DFT results

[PBEsol] orthorhombic MgO4Zn3 [Amm2] (remark: doubtful): static k value = 8.9
[rigid-ion Morse (force field)] Ruddlesden-Popper Sr2SnO4 [I4/mmm], -2% biaxial strain in the (001) plane: volume per atom = 14.6 Å³/atom
[r2SCAN+SOC] SnGeSe4 [P2/m] (remark: doubtful: the gap is so narrow that the bands may be crossed or inverted): computed bandgap = 0.10 eV
[PBEsol] monoclinic Au3Bi4Cu [P2/m]: ρ = 12.84 g/cm^3, nearest-neighbor distance averaged over all atoms = 2.797 Å, a = 5.454 Å, unit-cell edge length b = 4.496 Å, unit-cell edge length c = 7.863 Å, angle β between the conventional lattice vectors a and c = 90.61 degrees
[r2SCAN] V2NbN3 [P-6], +2.25% biaxial strain in the (0001) plane, other dimensions held: E(ε) − E(0) = 22.17 meV per atom, average in-plane stress (tensile positive) = 15.31 GPa
[PBE+U] Li2Mn3GaO6 [C2]: largest on-site spin moment = 4.580 μB
[HSE06] tetragonal CrN5Ti3Zr [I4mm], -2.4% equibiaxial strain in (001): computed bandgap = 0.00 eV
[TPSS] C54 titanium digermanide (remark: doubtful: it includes the strain energy of another functional's geometry): heat of formation = -0.53 eV atom⁻¹